Simulation summary

crystal; system; functional; remark; H-Pd bond distance at the defect in the 64-site cell with one k-point [Å]; total spin magnetic moment [Bohr magnetons]
silicon; hydrogen–palladium complex (H_i–Pd_Si), q = -1, point group C1, approximately Cs; r2SCAN meta-GGA; "the structure may be metastable in r2SCAN; the ground state's spin is unsure"; 1.615; 0